DFT results

| compound | symmetry | theory | result |
|---|---|---|---|
| Fe4CaSr3O12 | No. 38 | r2SCAN+U | states at the Fermi level per eV per atom of its element (Sr 4d) 0.002; states at the Fermi level per eV per atom of its element (Ca 3d) 0.003; states at the Fermi level per eV per atom of its element (Fe 3d) 0.12; states at the Fermi level per eV per atom of its element (O 2p) 0.14 |
| Mg8AuSn2 | Immm | r²SCAN | interband ε2 (3 eV) 13; interband ε2 (5 eV) 2.0 |
| Nb2RhIr | P4/mmm | r²SCAN | mean Bader basin volume (Nb) 13.1 Å³; mean Bader basin volume (Rh) 17.0 Å³; mean Bader basin volume (Ir) 19.7 Å³ |
| Mg14ZnMnO16 | P4/mmm | r2SCAN+U | shear modulus 124 GPa; Young's modulus 298 GPa; Poisson ratio 0.20; density 3.94 g/cm³; hydrostatic bulk modulus 167 GPa; universal anisotropy index 0.18 |